DFT results

Task: estimate the BEEF-vdW on rev-vdW-DF2 geometries result for an ordered monolayer of the alcohol C8H18O (R-OH → RO* + ½ H2, R = octyl) on clean W(110) (packing density 4.72 molecules/nm², 1 per supercell) (remark: not checked against measurements).
Answer: reaction energy per molecule relative to the uncoated surface and gas-phase molecules (negative = favorable) -1.70 eV and work function of the bare surface 5.07 eV

Q: What does BEEF-vdW on rev-vdW-DF2 geometries give for an ordered monolayer of the amine C6H7N (R-NH2 → RNH2*, R = phenyl) on clean (101) facet of anatase-phase TiO2 (packing density 5.17 molecules/nm², 2 per supercell) (remark: not checked against measurements)?
A: The reaction energy per molecule relative to the uncoated surface and gas-phase molecules (negative = favorable) is -0.48 eV.

Task: estimate the r2SCAN+rVV10 on rev-vdW-DF2 geometries result for an ordered monolayer of the thiol C12H26S (R-SH → RS* + ½ H2, R = dodecyl) on bare TiN(100) (3.2 molecules per nm², 2 per cell) (remark: not checked against measurements).
Answer: reaction energy per molecule relative to the uncoated surface and gas-phase molecules (negative = favorable) -2.27 eV and work function of the bare surface 2.79 eV

Q: What does rev-vdW-DF2 give for an ordered monolayer of the amine C12H27N (R-NH2 → RNH2*, R = dodecyl) on bare m-HfO2(001) surface (packing density 2.53 molecules/nm², 2 per supercell) (remark: not checked against measurements; includes a rearrangement of the surface)?
A: The reaction energy per molecule relative to the uncoated surface and gas-phase molecules (negative = favorable) is -2.59 eV and the ΔE_rxn per unit area (vs uncoated surface + gas, negative if exothermic) is -6.5 eV/nm².